At the HISS+SOC level, Hf₂SrRa₂O₇ [I4/mmm] shows a m_e* of 0.76 mₑ.
According to r2SCAN, GaNaSbH [P3m1] has a m_e* of 0.24 mₑ.
At the r²SCAN+D3(BJ)-ATM level, MgZnSe2 [Cm] shows a m_e* of 0.17 mₑ.
At the r²SCAN+SOC level, GaCuAg₂F₆ [C2/m] shows a m_e* of 0.89 mₑ.
According to r2SCAN, Pb₃Zn₂BaS₆ [C2/m] (remark: doubtful) has a m_e* of 0.36 mₑ.
According to r²SCAN+D4, CdCaOS [P6₃mc] has a m_e* of 0.29 mₑ.
At the vdW-DF2 level, VNa₃S₂Se₂ [Cmm2] shows a m_e* of 2.95 mₑ.
At the r2SCAN level, Li₂K₂SeTe [P4mm] shows a m_e* of 0.29 mₑ.
At the PBEsol level, AlGa₂BAs₄ [P-42m] shows a m_e* of 0.23 mₑ.
According to r2SCAN, Rb2SBr4 [I4/mmm] has a m_e* of 0.72 mₑ.
At the HSE06 level, SnZnCuNaSe₄ [I-4] shows a m_e* of 0.15 mₑ.
According to r²SCAN+rVV10, GeSeSO₈ [Cm] has a m_e* of 0.67 mₑ.
According to r2SCAN, ZnHgSSe [Cc] has a m_e* of 0.08 mₑ.
According to MVS, Ca2Mg2AsSe2Cl [Imm2] (remark: doubtful) has a m_e* of 0.30 mₑ.
According to r²SCAN+rVV10, Zn₂CsRbP₂ [P-3m1] has a m_e* of 0.39 mₑ.
At the r2SCAN level, Li₄Cs₂Br₅Cl [I-42m] shows a m_e* of 0.38 mₑ.